Calculated properties

gaseous Rh(OMe), name: methoxorhodium / binary-encounter-Bethe (BEB) theory on G0W0 levels//ωB97X-D3(BJ) (remark: not checked against measurements) / electron-impact total ionization cross section (TICS) at 8 eV 0.0146 Å² / electron-impact total ionization cross section (TICS) at 10 eV 0.751 Å² / electron-impact total ionization cross section (TICS) at 12 eV 1.90 Å² / electron-impact total ionization cross section (TICS) at 15 eV 3.59 Å² / electron-impact total ionization cross section (TICS) at 20 eV 6.33 Å² / electron-impact total ionization cross section (TICS) at 30 eV 9.80 Å²
gaseous Ti(OiPr)3, name: triisopropoxotitanium / binary-encounter-Bethe (BEB) theory on G0W0 levels//ωB97X-D3(BJ) (remark: not checked against measurements) / electron-impact total ionization cross section (TICS) at 8 eV 0.0784 Å² / electron-impact total ionization cross section (TICS) at 10 eV 0.262 Å² / electron-impact total ionization cross section (TICS) at 12 eV 1.34 Å² / electron-impact total ionization cross section (TICS) at 15 eV 4.61 Å² / electron-impact total ionization cross section (TICS) at 20 eV 12.5 Å² / electron-impact total ionization cross section (TICS) at 30 eV 23.9 Å²
gaseous RuH, name: ruthenium monohydride / binary-encounter-Bethe (BEB) theory on G0W0 levels//ωB97X-D3(BJ) (remark: not checked against measurements) / electron-impact total ionization cross section (TICS) at 8 eV 0.0657 Å² / electron-impact total ionization cross section (TICS) at 10 eV 0.711 Å² / electron-impact total ionization cross section (TICS) at 12 eV 1.75 Å² / electron-impact total ionization cross section (TICS) at 15 eV 3.21 Å² / electron-impact total ionization cross section (TICS) at 20 eV 4.97 Å² / electron-impact total ionization cross section (TICS) at 30 eV 6.86 Å²
gaseous TaH2, name: tantalum dihydride / binary-encounter-Bethe (BEB) theory on Hartree-Fock orbitals with an ωB97M-V threshold (remark: not checked against measurements; a ground state's spin is unsure) / electron-impact total ionization cross section (TICS) at 8 eV 0.0677 Å²
gaseous SiH2(NEtMe), name: (ethylmethylamido)dihydridosilicon / binary-encounter-Bethe (BEB) theory on G0W0 levels//ωB97X-D3(BJ) (remark: not checked against measurements) / electron-impact total ionization cross section (TICS) at 8 eV 0.121 Å² / electron-impact total ionization cross section (TICS) at 10 eV 0.526 Å² / electron-impact total ionization cross section (TICS) at 12 eV 1.10 Å² / electron-impact total ionization cross section (TICS) at 15 eV 2.69 Å² / electron-impact total ionization cross section (TICS) at 20 eV 6.25 Å² / electron-impact total ionization cross section (TICS) at 30 eV 11.3 Å²
gaseous CrCp(CO)2(NO), name: dicarbonyl(cyclopentadienyl)(nitrosyl)chromium / binary-encounter-Bethe (BEB) theory on Hartree-Fock orbitals with an ωB97M-V threshold (remark: not checked against measurements; its ionization threshold is unsure) / electron-impact total ionization cross section (TICS) at 8 eV 0.0535 Å² / electron-impact total ionization cross section (TICS) at 10 eV 0.441 Å² / electron-impact total ionization cross section (TICS) at 12 eV 1.45 Å² / electron-impact total ionization cross section (TICS) at 15 eV 2.87 Å² / electron-impact total ionization cross section (TICS) at 20 eV 6.21 Å² / electron-impact total ionization cross section (TICS) at 30 eV 12.7 Å²
gaseous MgCl, name: magnesium monochloride / binary-encounter-Bethe (BEB) theory on G0W0 levels//ωB97X-D3(BJ) (remark: not checked against measurements) / electron-impact total ionization cross section (TICS) at 8 eV 0.00567 Å² / electron-impact total ionization cross section (TICS) at 10 eV 0.475 Å² / electron-impact total ionization cross section (TICS) at 12 eV 1.11 Å² / electron-impact total ionization cross section (TICS) at 15 eV 2.60 Å² / electron-impact total ionization cross section (TICS) at 20 eV 4.41 Å² / electron-impact total ionization cross section (TICS) at 30 eV 6.27 Å²
gaseous HfH2Cl, name: chlorodihydridohafnium / binary-encounter-Bethe (BEB) theory on G0W0 levels//ωB97X-D3(BJ) (remark: not checked against measurements) / electron-impact total ionization cross section (TICS) at 8 eV 0.0226 Å² / electron-impact total ionization cross section (TICS) at 10 eV 0.290 Å² / electron-impact total ionization cross section (TICS) at 12 eV 0.772 Å² / electron-impact total ionization cross section (TICS) at 15 eV 2.46 Å² / electron-impact total ionization cross section (TICS) at 20 eV 4.97 Å² / electron-impact total ionization cross section (TICS) at 30 eV 7.73 Å²
gaseous TiCpH, name: (cyclopentadienyl)hydridotitanium / binary-encounter-Bethe (BEB) theory on G0W0 levels//ωB97X-D3(BJ) (remark: not checked against measurements) / electron-impact total ionization cross section (TICS) at 8 eV 0.137 Å² / electron-impact total ionization cross section (TICS) at 10 eV 0.754 Å² / electron-impact total ionization cross section (TICS) at 12 eV 2.02 Å² / electron-impact total ionization cross section (TICS) at 15 eV 3.99 Å² / electron-impact total ionization cross section (TICS) at 20 eV 7.46 Å² / electron-impact total ionization cross section (TICS) at 30 eV 12.3 Å²
gaseous As(NH2)2, name: diamidoarsenic / binary-encounter-Bethe (BEB) theory on G0W0 levels//ωB97X-D3(BJ) (remark: not checked against measurements) / electron-impact total ionization cross section (TICS) at 8 eV 0.158 Å² / electron-impact total ionization cross section (TICS) at 10 eV 0.566 Å² / electron-impact total ionization cross section (TICS) at 12 eV 1.22 Å² / electron-impact total ionization cross section (TICS) at 15 eV 2.53 Å² / electron-impact total ionization cross section (TICS) at 20 eV 4.63 Å² / electron-impact total ionization cross section (TICS) at 30 eV 7.53 Å²
gaseous MnCp(C2Me2)(CO), name: (2-butyne)(carbonyl)(cyclopentadienyl)manganese / binary-encounter-Bethe (BEB) theory on Hartree-Fock orbitals with an ωB97M-V threshold (remark: not checked against measurements; a ground state's spin is unsure) / electron-impact total ionization cross section (TICS) at 8 eV 0.374 Å² / electron-impact total ionization cross section (TICS) at 10 eV 1.08 Å² / electron-impact total ionization cross section (TICS) at 12 eV 2.35 Å² / electron-impact total ionization cross section (TICS) at 15 eV 4.30 Å² / electron-impact total ionization cross section (TICS) at 20 eV 9.10 Å² / electron-impact total ionization cross section (TICS) at 30 eV 16.9 Å²
gaseous Hf(OiPr)3, name: triisopropoxohafnium / binary-encounter-Bethe (BEB) theory on G0W0 levels//ωB97X-D3(BJ) (remark: not checked against measurements) / electron-impact total ionization cross section (TICS) at 8 eV 0.542 Å² / electron-impact total ionization cross section (TICS) at 10 eV 1.03 Å² / electron-impact total ionization cross section (TICS) at 12 eV 2.34 Å² / electron-impact total ionization cross section (TICS) at 15 eV 5.83 Å² / electron-impact total ionization cross section (TICS) at 20 eV 13.9 Å² / electron-impact total ionization cross section (TICS) at 30 eV 25.5 Å²
gaseous Ga(EtCp)Me, name: (ethylcyclopentadienyl)(methyl)gallium / binary-encounter-Bethe (BEB) theory on G0W0 levels//ωB97X-D3(BJ) (remark: not checked against measurements) / electron-impact total ionization cross section (TICS) at 8 eV 0.200 Å² / electron-impact total ionization cross section (TICS) at 10 eV 1.15 Å² / electron-impact total ionization cross section (TICS) at 12 eV 2.30 Å² / electron-impact total ionization cross section (TICS) at 15 eV 5.03 Å² / electron-impact total ionization cross section (TICS) at 20 eV 10.5 Å² / electron-impact total ionization cross section (TICS) at 30 eV 18.1 Å²
gaseous TiCpF2, name: (cyclopentadienyl)difluorotitanium / binary-encounter-Bethe (BEB) theory on Hartree-Fock orbitals with an ωB97M-V threshold (remark: not checked against measurements) / electron-impact total ionization cross section (TICS) at 8 eV 0.000967 Å² / electron-impact total ionization cross section (TICS) at 10 eV 0.129 Å² / electron-impact total ionization cross section (TICS) at 12 eV 0.769 Å² / electron-impact total ionization cross section (TICS) at 15 eV 1.65 Å² / electron-impact total ionization cross section (TICS) at 20 eV 4.23 Å²
gaseous GeMe2(tBu), name: (tert-butyl)dimethylgermanium / binary-encounter-Bethe (BEB) theory on G0W0 levels//ωB97X-D3(BJ) (remark: not checked against measurements) / electron-impact total ionization cross section (TICS) at 8 eV 0.124 Å² / electron-impact total ionization cross section (TICS) at 10 eV 0.581 Å² / electron-impact total ionization cross section (TICS) at 12 eV 1.45 Å² / electron-impact total ionization cross section (TICS) at 15 eV 3.74 Å² / electron-impact total ionization cross section (TICS) at 20 eV 9.12 Å² / electron-impact total ionization cross section (TICS) at 30 eV 16.5 Å²
gaseous MgH(NiPr2), name: (diisopropylamido)hydridomagnesium / binary-encounter-Bethe (BEB) theory on G0W0 levels//ωB97X-D3(BJ) (remark: not checked against measurements) / electron-impact total ionization cross section (TICS) at 8 eV 0.0942 Å² / electron-impact total ionization cross section (TICS) at 10 eV 0.581 Å² / electron-impact total ionization cross section (TICS) at 12 eV 1.51 Å² / electron-impact total ionization cross section (TICS) at 15 eV 4.13 Å² / electron-impact total ionization cross section (TICS) at 20 eV 9.56 Å² / electron-impact total ionization cross section (TICS) at 30 eV 17.1 Å²
gaseous P(NH2)2, name: diamidophosphorus / binary-encounter-Bethe (BEB) theory on G0W0 levels//ωB97X-D3(BJ) (remark: not checked against measurements) / electron-impact total ionization cross section (TICS) at 8 eV 0.199 Å² / electron-impact total ionization cross section (TICS) at 10 eV 0.595 Å² / electron-impact total ionization cross section (TICS) at 12 eV 1.20 Å² / electron-impact total ionization cross section (TICS) at 15 eV 2.42 Å² / electron-impact total ionization cross section (TICS) at 20 eV 4.39 Å² / electron-impact total ionization cross section (TICS) at 30 eV 7.19 Å²
gaseous MoO, name: molybdenum monoxide / binary-encounter-Bethe (BEB) theory on Hartree-Fock orbitals with an ωB97M-V threshold (remark: not checked against measurements) / electron-impact total ionization cross section (TICS) at 8 eV 0.0891 Å² / electron-impact total ionization cross section (TICS) at 10 eV 0.646 Å² / electron-impact total ionization cross section (TICS) at 12 eV 1.21 Å²
gaseous Ru(PhEt)(dmbd), name: (2,3-dimethylbutadiene)(ethylbenzene)ruthenium / binary-encounter-Bethe (BEB) theory on G0W0 levels//ωB97X-D3(BJ) (remark: not checked against measurements) / electron-impact total ionization cross section (TICS) at 8 eV 0.654 Å² / electron-impact total ionization cross section (TICS) at 10 eV 2.56 Å² / electron-impact total ionization cross section (TICS) at 12 eV 4.97 Å² / electron-impact total ionization cross section (TICS) at 15 eV 10.1 Å² / electron-impact total ionization cross section (TICS) at 20 eV 19.9 Å² / electron-impact total ionization cross section (TICS) at 30 eV 33.6 Å²
gaseous InMe(iPr), name: isopropyl(methyl)indium / binary-encounter-Bethe (BEB) theory on G0W0 levels//ωB97X-D3(BJ) (remark: not checked against measurements) / electron-impact total ionization cross section (TICS) at 8 eV 0.242 Å² / electron-impact total ionization cross section (TICS) at 10 eV 0.907 Å² / electron-impact total ionization cross section (TICS) at 12 eV 1.62 Å² / electron-impact total ionization cross section (TICS) at 15 eV 3.59 Å² / electron-impact total ionization cross section (TICS) at 20 eV 7.47 Å² / electron-impact total ionization cross section (TICS) at 30 eV 12.8 Å²
gaseous Y(NMe2)3, name: tris(dimethylamido)yttrium / binary-encounter-Bethe (BEB) theory on G0W0 levels//ωB97X-D3(BJ) (remark: not checked against measurements) / electron-impact total ionization cross section (TICS) at 8 eV 0.139 Å² / electron-impact total ionization cross section (TICS) at 10 eV 1.43 Å² / electron-impact total ionization cross section (TICS) at 12 eV 3.15 Å² / electron-impact total ionization cross section (TICS) at 15 eV 6.39 Å² / electron-impact total ionization cross section (TICS) at 20 eV 13.4 Å² / electron-impact total ionization cross section (TICS) at 30 eV 23.1 Å²
gaseous ZrS, name: zirconium monosulfide / binary-encounter-Bethe (BEB) theory on G0W0 levels//ωB97X-D3(BJ) (remark: not checked against measurements; a ground state's spin is unsure; spin-contaminated) / electron-impact total ionization cross section (TICS) at 8 eV 0.423 Å² / electron-impact total ionization cross section (TICS) at 10 eV 1.49 Å² / electron-impact total ionization cross section (TICS) at 12 eV 3.28 Å² / electron-impact total ionization cross section (TICS) at 15 eV 5.48 Å² / electron-impact total ionization cross section (TICS) at 20 eV 7.91 Å² / electron-impact total ionization cross section (TICS) at 30 eV 10.3 Å²
gaseous Cr(C6H6), name: (benzene)chromium / binary-encounter-Bethe (BEB) theory on G0W0 levels//ωB97X-D3(BJ) (remark: not checked against measurements) / electron-impact total ionization cross section (TICS) at 8 eV 1.64 Å² / electron-impact total ionization cross section (TICS) at 10 eV 2.93 Å² / electron-impact total ionization cross section (TICS) at 12 eV 4.38 Å² / electron-impact total ionization cross section (TICS) at 15 eV 6.56 Å² / electron-impact total ionization cross section (TICS) at 20 eV 10.3 Å² / electron-impact total ionization cross section (TICS) at 30 eV 15.6 Å²
gaseous InMe2(NEtMe), name: (ethylmethylamido)dimethylindium / binary-encounter-Bethe (BEB) theory on G0W0 levels//ωB97X-D3(BJ) (remark: not checked against measurements) / electron-impact total ionization cross section (TICS) at 8 eV 0.0588 Å² / electron-impact total ionization cross section (TICS) at 10 eV 0.555 Å² / electron-impact total ionization cross section (TICS) at 12 eV 1.47 Å² / electron-impact total ionization cross section (TICS) at 15 eV 3.81 Å² / electron-impact total ionization cross section (TICS) at 20 eV 8.93 Å² / electron-impact total ionization cross section (TICS) at 30 eV 16.2 Å²